1. zinc-blende SiC, point defect La_Si, 1×10²⁰ cm⁻³ of defects in the -1 charge state, neglecting phonon-carrier scattering: PBEsol (partly with r2SCAN force constants) + T-matrix and Boltzmann transport (remark: the same calculation in r2SCAN missed its lab check on dopants that give free carriers; the defect's scattering is probably a little low; may not be converged in the phonon mesh; from a small supercell, whose images affect the defect strongly) kL (T = 200 K) 191 W/mK, kL (T = 400 K) 133 W/mK, kL (T = 600 K) 101 W/mK